Calculated properties

| formula | symmetry | case | functional | result |
|---|---|---|---|---|
| trigonal In4Al2AsSb5 | P3m1 | (0001) biaxial strain, ε = +2% | r²SCAN | lowest optical-branch frequency at the BZ center (negative for an imaginary mode) 26.09 cm-1 |
| tetragonal CrNi | P4/mmm | - | r2SCAN+SOC | density of states N(E) averaged over approximately EF ± 0.2 eV 1.217 states/eV per atom |